{"formula": "initially clean Al(111) with 1.2 Cl atoms added per nm²", "case": "recoil ejection of AlCl from the surface, kick along the outward normal to the group fragment of 1 Al and 1 Cl as a whole, which has 6 Al-Al bonds to the surface and whose Al lies 2.18 Å below the highest atom, 0.83 nm² cell at 0 K, one trajectory after a recoil of 2.819 eV", "xc": "r2SCAN molecular dynamics", "ΔPE at 17.19 fs [eV]": 0.10, "ΔPE at 35.85 fs [eV]": 0.45, "ΔPE at 57.03 fs [eV]": 1.08, "ΔPE at 80.34 fs [eV]": 1.74, "ΔPE at 115.4 fs [eV]": 2.17, "ΔPE at 162.15 fs [eV]": 2.40}